amorphous SiO2 with 4.1 OH/nm², tris(tert-butoxy)(hydroxy)silane adsorbed on a full inhibitor layer of (dimethylamino)trimethylsilane (bound by SiMe3(NMe2) + H* → SiC3H9* + C2H7N; 2.8 per nm²), less one molecule per cell,, 1.45 nm² surface unit cell
functional: r2SCAN+rVV10
remark: not checked against measurements; one patch of a glass that a learned potential made; the slab has a lower form
energy change on adsorption of the intact molecule (negative if bound): -0.93 eV

amorphous HfO2 with 6.7 OH/nm², reaction Hf(NMe2)4 → HfC8H24N4(H)* (in which the surface's O-H bond parts, with what it took from the surface in brackets; Hf(NMe2)4 = tetrakis(dimethylamido)hafnium) at a full inhibitor layer of butanoic acid (bound by nPrCOOH + OH* → C4H7O2* + H2O; 5.0 per nm²), 1.19 nm² surface unit cell
functional: r2SCAN+rVV10
remark: a surface atom is drawn up, over an unknown barrier; an unconfirmed saddle; one patch of a glass that a learned potential made
reacting N–H bond distance at the saddle point: 1.03 angstrom
reacting O–H bond distance at the saddle point: 2.25 angstrom

bare copper(111), (1-ethyl-1,4-cyclohexadiene)(ethylbenzene)ruthenium adsorbed on a full inhibitor layer of aniline (bound by aniline → C6H6N* + ½ H2; 5.4 per nm²), 1.48 nm² supercell, gas pressure 10 Pa
functional: transition-state theory on optB88-vdW//r2SCAN+rVV10
remark: not checked against measurements; with estimated vibrations
common logarithm of the fraction of sites occupied by the intact molecule at equilibrium at 250 °C, disregarding reactions: -7.2

bare W(110), reaction [C6H5N]H* + Hf(NMe2)4 → [C6H5N]Hf(NMe2)3* + HNMe2 (Hf(NMe2)4 = tetrakis(dimethylamido)hafnium) at a full inhibitor layer of aniline (bound by aniline → C6H6N* + ½ H2; 2.7 per nm²), 1.48 nm² cell, gas at 10 Pa
functional: transition-state theory on optB88-vdW//r2SCAN+rVV10
remark: not checked against measurements; with estimated vibrations
log10 of net reaction events per site per second at 150 °C, disregarding competing reactions: -5.3
log10 of net reaction events per site per second at 250 °C, disregarding competing reactions: -5.6
log10 of net reaction events per site per second at 350 °C, disregarding competing reactions: -5.7

amorphous-like RuO2 layer on Ru(0001) with 3.8 surface OH per nm² (modelling Ru's native oxide), bis(cyclopentadienyl)ruthenium adsorbed, 1.57 nm² surface unit cell
functional: r2SCAN+rVV10
remark: one patch of a glass that a learned potential made
shift in the slab cell's dipole moment caused by adsorption (positive end towards vacuum counted as positive): 0.52 e Å
adsorbate-induced work function shift: -0.60 eV
zero-point vibrational energy correction to E_ads: 0.03 eV
harmonic-limit adsorption entropy at 250 °C, 1 bar: -167 J/(mol K)

Si(100)-(2×1) surface with one OH and one H per dimer and all OH groups aligned on one side of the row, reaction O-H* + Ru(dmbd)(CO)3 → O-Ru(CO)3(dmbd·H)* (Ru(dmbd)(CO)3 = tricarbonyl(2,3-dimethylbutadiene)ruthenium), 1.18 nm² supercell, gas pressure 10 Pa
functional: transition-state theory on rev-vdW-DF2//r2SCAN+rVV10
remark: this method missed its lab check on sticking probabilities; the product can fall back, so it assumes a further step that takes 1 s; the saddle may be that of another motion
log10 of net reaction events per site per second at 150 °C, disregarding competing reactions: -12.9
log10 of net reaction events per site per second at 250 °C, disregarding competing reactions: -13.4
log10 of net reaction events per site per second at 350 °C, disregarding competing reactions: -13.7
log10 of net reaction events per site per second at 450 °C, disregarding competing reactions: -13.9

(0001)-oriented wurtzite ZnO with a hydroxyl-terminated surface carrying 5.6 bridged OH groups/nm², reaction Mo(CO)6 → Mo(CO)5* + CO, 1.08 nm² surface unit cell
functional: r2SCAN+rVV10
remark: this method missed its lab check on barriers; the polar slab has an unscreened field
transition-state energy relative to the adsorbed state: 0.92 eV
TS energy relative to separated reactants: 0.33 eV

bare NiAl(110), reaction Hf(NEtMe)4 → C12H31HfN4* + H* (by C-H scission; Hf(NEtMe)4 = tetrakis(ethylmethylamido)hafnium), 0.92 nm² cell
functional: rev-vdW-DF2//r2SCAN+rVV10
remark: r2SCAN+rVV10 missed its lab check on barriers; crowded by its periodic images
transition-state energy relative to the adsorbed state: 0.85 eV
TS energy relative to separated reactants: -1.12 eV

bare Rh(111), reaction MoO2Cl2 → MoO2Cl* + Cl*, 0.99 nm² cell, gas at 10 Pa
functional: transition-state theory on rev-vdW-DF2//r2SCAN+rVV10
remark: this method missed its lab check on sticking probabilities; an upper limit; its electronic state is in doubt; no saddle was found; r2SCAN+rVV10's magnetism here may be an artefact
log10 of net reaction events per site per second at 150 °C, disregarding competing reactions: 4.3
log10 of net reaction events per site per second at 250 °C, disregarding competing reactions: 4.2
log10 of net reaction events per site per second at 350 °C, disregarding competing reactions: 4.2
log10 of net reaction events per site per second at 450 °C, disregarding competing reactions: 3.9

H/Si0.5Ge0.5(100)-(2×1) (two H per dimer, one on each atom), reaction RuCp2 → Ru(C5H5)* + C5H5* (RuCp2 = bis(cyclopentadienyl)ruthenium), 1.22 nm² surface unit cell
functional: r2SCAN+rVV10
remark: this method missed its lab check on barriers; a lower path may exist; one random arrangement of the alloy; other bonds change too; the saddle covers only part of the step
transition-state energy relative to the adsorbed state: 3.05 eV
TS energy relative to separated reactants: 2.47 eV

AlN(0001), with NH2 on three in four of the top Al atoms and NH3 on the rest, carrying the product of Mo(cht)(CO)3 → Mo(cht)(CO)2* + CO, reaction Mo(cht)(CO)2* + H2 → Mo(cht)(CO)2(H2) (which leaves the surface), 1.00 nm² cell
functional: rev-vdW-DF2//r2SCAN+rVV10
remark: not checked against measurements; a higher saddle may lie on the way; an unconfirmed saddle; the polar slab has an unscreened field
transition-state energy relative to the adsorbed state: 0.65 eV
TS energy relative to separated reactants: 0.56 eV

wurtzite-type CoO(0001) surface with a bridging OH coverage of 5.7 nm⁻² (model of the native oxide of Co), reaction [C2H5O]* + Ru(tmm)(CO)3 → [C2H5O]Ru(tmm)(CO)2* + CO (Ru(tmm)(CO)3 = tricarbonyl(trimethylenemethane)ruthenium) at a full inhibitor layer of ethanol (bound by EtOH + OH* → C2H5O* + H2O; 5.7 per nm²), 1.40 nm² supercell, gas pressure 10 Pa
functional: transition-state theory on rev-vdW-DF2//r2SCAN+rVV10
remark: not checked against measurements; from a constrained structure, not a true saddle; this method nearly closes the oxide's gap; with estimated vibrations
E_a(from adsorbed state, 250 °C) in the Arrhenius rate law: 4.55 eV
decadic logarithm of the rate coefficient in s⁻¹ for reaction out of the adsorbed state at 250 °C: -30.8
log10 of the reaction probability per surface collision at 250 °C: -46.5

bare platinum(111), reaction Ru(tmm)(CO)3 → C7H5O3Ru* + H* (by C-H scission; Ru(tmm)(CO)3 = tricarbonyl(trimethylenemethane)ruthenium) at a full inhibitor layer of 3-hexyne (bound by hexyne → C6H9* + ½ H2; 3.0 per nm²), 1.67 nm² surface unit cell
functional: optB88-vdW//r2SCAN+rVV10
remark: not checked against measurements; an unconfirmed saddle
TS energy relative to separated reactants: 2.20 eV
transition-state energy relative to the adsorbed state: 2.98 eV
ΔE_TS, inhibited minus uninhibited surface, each at its best site: 4.41 eV

amorphous Si3N4 with 4.3 NH2 and 4.3 NH per nm², carrying the product of N-H* + Ru(acac)2(CO)2 → N-Ru(acac)(CO)2* + Hacac, reaction Ru(acac)(CO)2* + H2 → RuH(CO)2* + Hacac, 2.33 nm² cell, gas at 10 Pa
functional: transition-state theory on rev-vdW-DF2//r2SCAN+rVV10
remark: not checked against measurements; its edge-sharing tetrahedra may be unusually reactive; one patch of a glass that a learned potential made; the precursor's own reaction is doubtful; the slab has a lower form
log10 of net reaction events per site per second at 150 °C, disregarding competing reactions: -5.3
log10 of net reaction events per site per second at 250 °C, disregarding competing reactions: -3.9
log10 of net reaction events per site per second at 350 °C, disregarding competing reactions: -2.9
log10 of net reaction events per site per second at 450 °C, disregarding competing reactions: -2.2

bare Ru(0001), reaction Ru(tmm)(CO)3 → C7H5O3Ru* + H* (by C-H scission; Ru(tmm)(CO)3 = tricarbonyl(trimethylenemethane)ruthenium) at a full inhibitor layer of (dimethylamino)dimethyl(octyl)silane (bound by SiMe2(nOct)(NMe2) → SiC12H28N* + ½ H2; 1.9 per nm²), 1.57 nm² cell, gas at 10 Pa
functional: transition-state theory on rev-vdW-DF2//r2SCAN+rVV10
remark: not checked against measurements; an unconfirmed saddle; with estimated vibrations
decadic logarithm of the rate coefficient in s⁻¹ for reaction out of the adsorbed state at 250 °C: 4.4

bare (001) face of TiSi2 in the C54 structure (Strukturbericht notation), reaction C2H5O* + H2O → EtOH + OH* at a full inhibitor layer of ethanol (bound by EtOH → C2H5O* + H*; 5.1 per nm²), 1.57 nm² surface unit cell
functional: RPBE//r2SCAN+rVV10
remark: r2SCAN+rVV10 missed its lab check on layers' densities and losses; other bonds change too; the reference surface relaxed to a lower form; the slab has a lower form; the surface rearranged as it relaxed
reaction energy from the separated reactants to the adsorbed products: 0.29 eV
reaction energy from the separated reactants to the separated products: 0.07 eV
E_des of the gaseous product: -0.21 eV

amorphous Al2O3 with 7.2 OH/nm², reaction O-H* + Ru(dmpd)2 → O-Ru(dmpd)* + Hdmpd (Ru(dmpd)2 = bis(2,4-dimethylpentadienyl)ruthenium), 2.22 nm² supercell, gas pressure 10 Pa
functional: transition-state theory on rev-vdW-DF2//r2SCAN+rVV10
remark: this method missed its lab check on sticking probabilities; a lower path may exist; one patch of a glass that a learned potential made; the saddle may be that of another motion; the slab has a lower form
E_a(from adsorbed state, 250 °C) in the Arrhenius rate law: 1.25 eV
decadic logarithm of the rate coefficient in s⁻¹ for reaction out of the adsorbed state at 250 °C: -0.1
log10(k_rev/s⁻¹) at 250 °C: 8.4
log10 of the reaction probability per surface collision at 250 °C: -9.4

Cu2O(100) with 5.6 bridging OH per nm² (a model of copper's native oxide), carrying the product of Ru(cymene)(chd) → C16H21Ru* + H* (by C-H scission, and then H2O leaves to the gas, taking the surface's OH with it), reaction Ru(cymene)(C6H7)* + H2 → RuH(C6H7)(cymene·H)*, 1.43 nm² surface unit cell
functional: optB88-vdW//r2SCAN+rVV10
remark: not checked against measurements; the precursor's own reaction is doubtful
reaction energy from the separated reactants to the adsorbed products: 0.98 eV

amorphous WO3 with an OH density of 4.1 nm⁻², as a model of native W oxide, reaction Ru(tmm)(CO)3 → Ru(tmm)(CO)2* + CO (Ru(tmm)(CO)3 = tricarbonyl(trimethylenemethane)ruthenium) at a full inhibitor layer of 3-hexyne (bound by hexyne + H* → C6H11*; 2.7 per nm²), 1.46 nm² supercell, gas pressure 10 Pa
functional: transition-state theory on optB88-vdW//r2SCAN+rVV10
remark: not checked against measurements; from a constrained structure, not a true saddle; one patch of a glass that a learned potential made; with estimated vibrations
E_a(from adsorbed state, 250 °C) in the Arrhenius rate law: 2.18 eV
decadic logarithm of the rate coefficient in s⁻¹ for reaction out of the adsorbed state at 250 °C: -8.0
log10(k_rev/s⁻¹) at 250 °C: 10.2
log10 of the reaction probability per surface collision at 250 °C: -18.2

clean TiN(100) surface, MoO2Cl2 adsorbed on a full inhibitor layer of butylamine (bound by BuNH2 → C4H10N* + ½ H2; 5.6 per nm²), less one molecule per cell,, 1.78 nm² surface unit cell
functional: transition-state theory on optB88-vdW//r2SCAN+rVV10
remark: not checked against measurements; with estimated vibrations
molecular desorption activation energy from the local Arrhenius slope at 400 °C: 4.40 eV
250 °C rate constant for desorption as the intact molecule, as log10(k/s⁻¹): -23.4
400 °C rate constant for desorption as the intact molecule, as log10(k/s⁻¹): -13.9
550 °C rate constant for desorption as the intact molecule, as log10(k/s⁻¹): -7.9

clean c-TaN(100), distorted, reaction [C4H9O3P]H* + MoCl5 → [C4H9O3P]MoCl4* + HCl at a full inhibitor layer of butylphosphonic acid (bound by BuPO3H2 → PC4H10O3* + ½ H2; 5.2 per nm²), less one molecule per cell,, 1.54 nm² supercell, gas pressure 10 Pa
functional: transition-state theory on optB88-vdW//r2SCAN+rVV10
remark: not checked against measurements; a structure isn't fully relaxed; an upper limit; each molecule is taken to wait as the bound ion; from a constrained structure, not a true saddle; the adsorbed precursor is ionized, so this holds only at about one per cell; the ideal slab's distortion is peculiar to this cell; the reference layer relaxed to a lower form; the true top may be higher; with estimated vibrations
decadic logarithm of the rate coefficient in s⁻¹ for reaction out of the adsorbed state at 400 °C: -9.0

a-MoO3 with 4.1 OH/nm² (Mo native oxide model), reaction MoCl5 → MoCl4* + Cl* at a full inhibitor layer of acetic acid (bound by AcOH + OH* → C2H3O2* + H2O; 4.1 per nm²), 1.46 nm² supercell, gas pressure 10 Pa
functional: transition-state theory on optB88-vdW//r2SCAN+rVV10
remark: not checked against measurements; a product has no bond to the surface, and might desorb; a structure isn't fully relaxed; from a constrained structure, not a true saddle; may be too low, as electrons probably enter the slab's coarsely sampled conduction band; one patch of a glass that a learned potential made; the product can fall back, so it assumes a further step that takes 1 s; the reference layer relaxed to a lower form; the top may be a constrained point on the way into the layer; with estimated vibrations
log10 of net reaction events per site per second at 250 °C, disregarding competing reactions: 0.7
log10 of net reaction events per site per second at 400 °C, disregarding competing reactions: -2.5
log10 of net reaction events per site per second at 550 °C, disregarding competing reactions: -4.5

amorphous Ta2O5 with 4.7 OH per nm², carrying the product of Mo(cht)(CO)3 → Mo(cht)(CO)2* + CO, reaction Mo(cht)(CO)2* + H2 → MoH(CO)2(cht·H)* (with further changes of bonds), 1.27 nm² cell, gas at 10 Pa
functional: transition-state theory on ωB97M-V//r2SCAN+rVV10
remark: not checked against measurements; a higher saddle may lie on the way; one patch of a glass that a learned potential made; other bonds change too; the product can fall back, so it assumes a further step that takes 1 s; the slab has a lower form
log10 of net reaction events per site per second at 150 °C, disregarding competing reactions: -16.6
log10 of net reaction events per site per second at 250 °C, disregarding competing reactions: -15.4
log10 of net reaction events per site per second at 350 °C, disregarding competing reactions: -14.7
log10 of net reaction events per site per second at 450 °C, disregarding competing reactions: -14.2

hydroxylated hexagonal La2O3(0001), with 10.0 OH per nm², reaction [C4H9S]* + MoCl5 → Cl* + [C4H9S]MoCl4 at a full inhibitor layer of butanethiol (bound by BuSH + OH* → C4H9S* + H2O; 5.8 per nm²), 1.20 nm² cell, gas at 10 Pa
functional: transition-state theory on HSE06-D3(BJ)//r2SCAN+rVV10
remark: not checked against measurements; a higher saddle may lie on the way; an unconfirmed saddle; its electronic state is in doubt; other bonds change too; the slab has a lower form; the surface has many forms, and lower ones may exist; with estimated vibrations
log10 of net reaction events per site per second at 250 °C, disregarding competing reactions: -20.6
log10 of net reaction events per site per second at 400 °C, disregarding competing reactions: -16.3
log10 of net reaction events per site per second at 550 °C, disregarding competing reactions: -13.6

clean (111) face of CoSi2 exposing a Si-Co-Si triple layer, tetrakis(dimethylamido)hafnium adsorbed on a full inhibitor layer of butanethiol (bound by BuSH → C4H9S* + H*; 3.6 per nm²), less one molecule per cell,, 1.10 nm² supercell, gas pressure 10 Pa
functional: transition-state theory on r2SCAN+rVV10
remark: not checked against measurements; with estimated vibrations
common logarithm of the fraction of sites occupied by the intact molecule at equilibrium at 250 °C, disregarding reactions: -5.8